Compound  Case  Functional  Remark  Reaction entropy change ΔS at 298 K and a pressure of 1 bar [J/(mol K)]  Vibrational zero-point term in Δ_rH [kJ mol⁻¹]
gas-phase insertion reaction of SiH₂ with SiH₂Cl₂ giving SiH₃SiHCl₂  -  ωB97X-D3(BJ)  -  -142.2  13.5
gas-phase protolysis SiH3N(CH3)2 + CH3OH → SiH2(N(CH3)2)(OCH3) + H2  -  ωB97X-D3(BJ)  -  -43.1  -15.4
ligand-exchange pathway from TaF₅ + Zn(C₂H₅)₂ to Ta(C₂H₅)F₄ + Zn(C₂H₅)F in the gas phase  -  ωB97X-D3(BJ)  -  7.5  0.5
gas-phase ligand exchange Ir(acac)(cod) + AlH3 → IrH(cod) + AlH2(acac)  acac: acetylacetonate, cod: 1,5-cyclooctadiene  ωB97X-D3(BJ)  -  37.9  6.9
gas-phase reaction HCl + Si(NH2)3 → H + SiCl(NH2)3  second reactant: a molecular model of a K centre, which is a threefold Si with an unpaired electron; surface modeled: silicon nitride  ωB97X-D3(BJ)  -  -50.3  -8.6
gas-phase reaction NH3 + Si(OH)3(Si(OH)3) → SiH(OH)3 + Si(OH)3(NH2)  second reactant: a molecular model of an oxygen vacancy, which is an Si-Si bond; surface modeled: silica  ωB97X-D3(BJ)  -  35.2  -1.8
Ir(acac) + SiH₂Cl₂ → Ir(SiH₂Cl)(acac)Cl (oxidative addition, gas phase)  acac: acetylacetonate  ωB97X-D3(BJ)  -  -161.6  1.8
ligand-exchange pathway from TaI₅ + Al(CH₃)₃ to Ta(CH₃)I₄ + Al(CH₃)₂I in the gas phase  -  ωB97X-D3(BJ)  -  20.8  2.9
ligand-exchange pathway from WOCl₄ + Al(C₂H₅)₃ to WO(C₂H₅)Cl₃ + Al(C₂H₅)₂Cl in the gas phase  -  ωB97X-D3(BJ)  -  6.5  4.8
gas-phase oxidative addition Ir(EtCp) + H2O → IrH(EtCp)(OH)  -  ωB97X-D3(BJ)  -  -175.9  9.2
gas-phase abstraction reaction of WOF₄ with CH₃ to give WOF₃ and CH₃F  -  ωB97X-D3(BJ)  -  37.0  15.7
bimolecular oxidative-addition reaction between PtCl₂(CO)(g) and Si₂H₆(g) producing Pt(SiH₃)₂Cl₂(CO)(g)  -  ωB97X-D3(BJ)  a species has a lower, rearranged form  -170.6  10.0
reaction of AlH(CH₃)₂ with HCl to form AlH(CH₃)Cl and CH₄ in the gas phase  -  ωB97X-D3(BJ)  -  -9.8  11.8
gas-phase reaction Si(CH3)2(N(CH3)2)2 + SiH(NH2)3 → SiH(CH3)2(N(CH3)2) + Si(NH2)3(N(CH3)2)  second reactant: a molecular model of a hydride on nitride; surface modeled: silicon nitride  ωB97X-D3(BJ)  -  4.9  1.3
gas-phase reaction Hf(CH3O)3Cp + HOSiH2OSiH2OH → Hf(OSiH2OSiH2OH)(CH3O)2Cp + CH3OH  second reactant: a molecular model of a pair of neighbouring silanols; surface modeled: silica  ωB97X-D3(BJ)  the new group bends back onto the metal, which a surface may not allow  -69.4  5.9
the gas-phase oxidative addition Ir(CH2CHCH2)(CO)2 + Si2H6 → Ir(CH2CHCH2)(SiH3)2(CO)2  -  ωB97X-D3(BJ)  -  -175.0  11.3
ligand-exchange pathway from Al(CH₃)₃ + BH₃ to AlH(CH₃)₂ + BH₂CH₃ in the gas phase  -  ωB97X-D3(BJ)  -  23.4  2.1
ligand-exchange pathway from SiCl₄ + AlI₃ to SiCl₃I + AlClI₂ in the gas phase  -  ωB97X-D3(BJ)  -  24.3  -0.5
gas-phase reaction Hf(CH3O)3Cp + Si(NH2)4 → Hf(CH3O)3(NH2) + Si(NH2)3(cyclo[CHCHCHCHCH])  second reactant: a molecular model of an amino group; surface modeled: silicon nitride  ωB97X-D3(BJ)  -  53.1  -10.2
gas-phase ligand exchange Rh(acac)(cod) + Al(CH3)3 → Rh(CH3)(cod) + Al(acac)(CH3)2  acac: acetylacetonate, cod: 1,5-cyclooctadiene  ωB97X-D3(BJ)  -  9.8  0.4
gas-phase oxidative addition MoHCp(CO)2 + NH3 → MoH2(NH2)Cp(CO)2  -  ωB97X-D3(BJ)  a species has a lower, rearranged form  -152.3  1.2
bimolecular oxidative-addition reaction between RhH(CO)₃(g) and SiH₂Cl₂(g) producing RhH₂(SiHCl₂)(CO)₃(g)  -  ωB97X-D3(BJ)  -  -175.7  6.1
ligand-exchange pathway from RhCl(CO)₂ + Si₂H₆ to RhH(CO)₂ + SiH₃SiH₂Cl in the gas phase  -  ωB97X-D3(BJ)  -  23.9  -1.7
the gas-phase reaction MoOCl4 + Si(NH2)(OSiH3)3 → MoO(NHSi(OSiH3)3)Cl3 + HCl  second reactant: a molecular model of an amino group on oxide; surface modeled: silicon oxynitride  ωB97X-D3(BJ)  the new group bends back onto the metal, which a surface may not allow  -75.5  -7.0